{"formula": "B19 PtNb", "xc": "r²SCAN", "mean on site force constant (Nb) [N/m]": 173, "mean on site force constant (Pt) [N/m]": 183}
{"formula": "rhombohedral DyRbS2", "sg": "R-3m", "xc": "r²SCAN+rVV10", "mean on site force constant (Rb) [N/m]": 40, "mean on site force constant (Dy) [N/m]": 136, "mean on site force constant (S) [N/m]": 98}
{"formula": "orthorhombic BaB4S7", "sg": "Pmn21", "xc": "r²SCAN", "mean on site force constant (Ba) [N/m]": 65, "mean on site force constant (B) [N/m]": 233, "mean on site force constant (S) [N/m]": 215}
{"formula": "CoFeCrO4", "sg": "Imma", "xc": "r²SCAN+U", "mean on site force constant (Co) [N/m]": 212, "mean on site force constant (Fe) [N/m]": 294, "mean on site force constant (Cr) [N/m]": 347, "mean on site force constant (O) [N/m]": 215}
{"formula": "Ir3Ge7-type Mo3Sb7", "xc": "r²SCAN", "mean on site force constant (Mo) [N/m]": 223, "mean on site force constant (Sb) [N/m]": 111}
{"formula": "tetragonal ZnNdAsO", "sg": "P4/nmm", "xc": "r²SCAN", "mean on site force constant (Nd) [N/m]": 186, "mean on site force constant (Zn) [N/m]": 76, "mean on site force constant (As) [N/m]": 112, "mean on site force constant (O) [N/m]": 164}
{"formula": "cubic WTa", "sg": "Fd-3m", "xc": "r²SCAN", "mean on site force constant (Ta) [N/m]": 263, "mean on site force constant (W) [N/m]": 247}
{"formula": "K2LiTiAs2", "sg": "Ibam", "xc": "r²SCAN+rVV10", "mean on site force constant (K) [N/m]": 33, "mean on site force constant (Li) [N/m]": 37, "mean on site force constant (Ti) [N/m]": 170, "mean on site force constant (As) [N/m]": 99}
{"formula": "tetragonal Al2Zn2Ca", "sg": "I4/mmm", "xc": "r²SCAN", "mean on site force constant (Ca) [N/m]": 62, "mean on site force constant (Zn) [N/m]": 94, "mean on site force constant (Al) [N/m]": 90}
{"formula": "hexagonal Mn6Si2B", "sg": "P-62m", "xc": "r²SCAN", "mean on site force constant (Mn) [N/m]": 178, "mean on site force constant (Si) [N/m]": 168, "mean on site force constant (B) [N/m]": 138}
{"formula": "cubic ordered Hg0.25Zn0.75S", "sg": "P-43m", "xc": "r²SCAN", "mean on site force constant (Hg) [N/m]": 84, "mean on site force constant (Zn) [N/m]": 102, "mean on site force constant (S) [N/m]": 144}
{"formula": "triclinic Rb2Zn(H2P2O7)2·2H2O", "sg": "P-1", "xc": "r²SCAN", "mean on site force constant (Rb) [N/m]": 31, "mean on site force constant (Zn) [N/m]": 143, "mean on site force constant (H) [N/m]": 220, "mean on site force constant (P) [N/m]": 1044, "mean on site force constant (O) [N/m]": 413}
{"formula": "hexagonal Ga3Zr5", "sg": "P63/mcm", "xc": "r²SCAN", "mean on site force constant (Zr) [N/m]": 122, "mean on site force constant (Ga) [N/m]": 120}
{"formula": "cubic LiSr2CN2I3", "sg": "Fd-3m", "xc": "r²SCAN", "mean on site force constant (Li) [N/m]": 19, "mean on site force constant (Sr) [N/m]": 70, "mean on site force constant (C) [N/m]": 856, "mean on site force constant (N) [N/m]": 473, "mean on site force constant (I) [N/m]": 41}
{"formula": "orthorhombic-I ZrO2", "sg": "Pbca", "xc": "r²SCAN", "mean on site force constant (Zr) [N/m]": 350, "mean on site force constant (O) [N/m]": 211}
{"formula": "CsCl-type InRh", "xc": "r²SCAN", "mean on site force constant (Rh) [N/m]": 113, "mean on site force constant (In) [N/m]": 149}
{"formula": "monoclinic BiO2", "sg": "C2/c", "xc": "r²SCAN", "mean on site force constant (Bi) [N/m]": 301, "mean on site force constant (O) [N/m]": 167}
{"formula": "rhombohedral La2S3O12", "sg": "R-3c", "xc": "r²SCAN", "mean on site force constant (La) [N/m]": 206, "mean on site force constant (S) [N/m]": 1246, "mean on site force constant (O) [N/m]": 354}
{"formula": "trigonal FeLaTeO6", "sg": "P-31c", "xc": "r²SCAN+U", "mean on site force constant (La) [N/m]": 144, "mean on site force constant (Fe) [N/m]": 266, "mean on site force constant (Te) [N/m]": 740, "mean on site force constant (O) [N/m]": 213}
{"formula": "Sr2ZnUO6", "sg": "P21/c", "xc": "r²SCAN", "mean on site force constant (Sr) [N/m]": 103, "mean on site force constant (Zn) [N/m]": 111, "mean on site force constant (U) [N/m]": 693, "mean on site force constant (O) [N/m]": 146}
{"formula": "monoclinic SnAg2SrSe2S2", "sg": "C2", "xc": "r²SCAN+rVV10", "mean on site force constant (Ag) [N/m]": 57, "mean on site force constant (Sr) [N/m]": 39, "mean on site force constant (Sn) [N/m]": 219, "mean on site force constant (Se) [N/m]": 104, "mean on site force constant (S) [N/m]": 108}
{"formula": "Zn3FeCr8S16", "sg": "R3m", "xc": "r²SCAN", "mean on site force constant (Zn) [N/m]": 106, "mean on site force constant (Fe) [N/m]": 130, "mean on site force constant (Cr) [N/m]": 195, "mean on site force constant (S) [N/m]": 158}
{"formula": "cubic NbAg3Te4", "sg": "P-43m", "xc": "r²SCAN+rVV10", "mean on site force constant (Ag) [N/m]": 78, "mean on site force constant (Nb) [N/m]": 230, "mean on site force constant (Te) [N/m]": 125}
{"formula": "orthorhombic Al2BaTe2Se2", "sg": "Cccm", "xc": "r²SCAN+rVV10", "mean on site force constant (Ba) [N/m]": 53, "mean on site force constant (Al) [N/m]": 156, "mean on site force constant (Te) [N/m]": 108, "mean on site force constant (Se) [N/m]": 110}
{"formula": "orthorhombic Al6Ca5O14", "sg": "Cmc21", "xc": "r²SCAN", "mean on site force constant (Ca) [N/m]": 140, "mean on site force constant (Al) [N/m]": 460, "mean on site force constant (O) [N/m]": 253}
{"formula": "orthorhombic FeTeS", "sg": "Pmn21", "xc": "r²SCAN", "mean on site force constant (Fe) [N/m]": 222, "mean on site force constant (Te) [N/m]": 211, "mean on site force constant (S) [N/m]": 166}
{"formula": "monoclinic Ta2Sm2O7Cl2", "sg": "C2/m", "xc": "r²SCAN", "mean on site force constant (Sm) [N/m]": 193, "mean on site force constant (Ta) [N/m]": 520, "mean on site force constant (O) [N/m]": 220, "mean on site force constant (Cl) [N/m]": 84}
{"formula": "hexagonal Sn3GaZr5", "sg": "P63/mcm", "xc": "r²SCAN", "mean on site force constant (Zr) [N/m]": 144, "mean on site force constant (Ga) [N/m]": 147, "mean on site force constant (Sn) [N/m]": 135}
{"formula": "orthorhombic Y3Gd5O12", "sg": "I212121", "xc": "r²SCAN", "mean on site force constant (Gd) [N/m]": 244, "mean on site force constant (Y) [N/m]": 228, "mean on site force constant (O) [N/m]": 154}
{"formula": "tetragonal TaRhO4", "sg": "I41md", "xc": "r²SCAN", "mean on site force constant (Rh) [N/m]": 474, "mean on site force constant (Ta) [N/m]": 417, "mean on site force constant (O) [N/m]": 254}
{"formula": "monoclinic ZrHfSeS5", "sg": "Pm", "xc": "r²SCAN+rVV10", "mean on site force constant (Hf) [N/m]": 228, "mean on site force constant (Zr) [N/m]": 234, "mean on site force constant (Se) [N/m]": 136, "mean on site force constant (S) [N/m]": 151}
{"formula": "RbScCr2O8", "sg": "C2/m", "xc": "r²SCAN", "mean on site force constant (Rb) [N/m]": 27, "mean on site force constant (Sc) [N/m]": 225, "mean on site force constant (Cr) [N/m]": 1014, "mean on site force constant (O) [N/m]": 270}